DFT results

formula & case & functional & remark & NQCC C_Q for ¹⁷O [MHz] & asymmetry η$_Q$ of the quadrupole coupling tensor \\
\hline
a-InGaZnO$_4$ obtained at a quenching rate of 3 K ps⁻¹ & O atom (bonded to 2 In and 2 Zn at 2.03 to 2.39 Å), quenched structure 8, no defects & r2SCAN & such values missed their lab check; a learned potential made the glass & 2.21 & 0.53 \\